First-principles data

compound	system	method	remark	result
amorphous Si3N4 with 4.3 NH2 and 4.3 NH per nm²	reaction N-H* + ZrCp(NMe2)3 → N-Zr(NMe2)3* + CpH (ZrCp(NMe2)3 = (cyclopentadienyl)tris(dimethylamido)zirconium), 1.16 nm² cell, gas at 10 Pa	transition-state theory on optB88-vdW//r2SCAN+rVV10	r2SCAN+rVV10 missed its lab check on sticking probabilities; its edge-sharing tetrahedra may be unusually reactive; one patch of a glass that a learned potential made; the slab has a lower form; with estimated vibrations	log10 of the surface reaction rate constant relative to the adsorbed state, k in s⁻¹, T = 250 °C -2.2
a-SiO$_2$ with an OH site density of 4.1 sites/nm²	reaction O-H* + MoCl5 → O-MoCl4* + HCl at a full inhibitor layer of methanesulfonic acid (bound by MeSO3H + OH* → CH3SO3* + H2O; 3.4 per nm²), 1.45 nm² supercell, gas pressure 10 Pa	transition-state theory on rev-vdW-DF2//r2SCAN+rVV10	not checked against measurements; a higher saddle may lie on the way; one patch of a glass that a learned potential made; the slab has a lower form; with estimated vibrations	log10 of the surface reaction rate constant relative to the adsorbed state, k in s⁻¹, T = 400 °C -6.9
a-HfO$_2$ with an OH site density of 6.7 sites/nm²	reaction O-[C3H7Cl2Si]* + HfCp(NMe2)3 → O-Hf(C5H5)(NMe2)2* + [C3H7Cl2Si]NMe2* (HfCp(NMe2)3 = (cyclopentadienyl)tris(dimethylamido)hafnium) at a full inhibitor layer of trichloro(propyl)silane (bound by Si(nPr)Cl3 + H* → SiC3H7Cl2* + HCl; 2.5 per nm²), less one molecule per cell,, 1.19 nm² supercell, gas pressure 10 Pa	transition-state theory on ωB97M-V//r2SCAN+rVV10	not checked against measurements; one patch of a glass that a learned potential made; with estimated vibrations	log10 of the surface reaction rate constant relative to the adsorbed state, k in s⁻¹, T = 250 °C -9.3
clean TiN(100) surface	reaction Mo(cht)(CO)3 → Mo(cht)(CO)2* + CO* (Mo(cht)(CO)3 = tricarbonyl(cycloheptatriene)molybdenum) at a full inhibitor layer of butanethiol (bound by BuSH → C4H9S* + ½ H2; 5.6 per nm²), less one molecule per cell,, 1.78 nm² supercell, gas pressure 10 Pa	transition-state theory on rev-vdW-DF2//r2SCAN+rVV10	not checked against measurements; from a constrained structure, not a true saddle; the reference layer relaxed to a lower form; with estimated vibrations	log10 of the surface reaction rate constant relative to the adsorbed state, k in s⁻¹, T = 250 °C -31.7